Calculated properties

| formula | symmetry | system | method | calculated band gap [eV] | experimental value |
|---|---|---|---|---|---|
| Ba2GaSn6 | Fm-3m | (110) surface, 14.4 Å film | HSEsol | 0.00 | - |
| MgZr2Pt | P4mm | (110) surface, 7.0 Å film | HSE06 | 0.00 | - |
| ordered Ta0.75Nb0.25Se2 | P-3m1, No. 164 | - | r2SCAN+D3(BJ) | 0.00 | - |
| calcium orthostannate (Ca2SnO4) | Pbam, No. 55 | - | PBEsol | 2.83 | band gap 5.05 eV |